Simulation summary

[rev-vdW-DF2//r2SCAN+rVV10] clean Si(001)-(2×1) with its surface layer replaced by As, neutral Al atom on Si's site, 2.36 nm² simulation cell (remark: r2SCAN+rVV10 missed its lab check; includes a rearrangement of the surface): layer-9-to-layer-3 segregation energy, beneath-dimer-row position, negative values favour segregation = 0.21 eV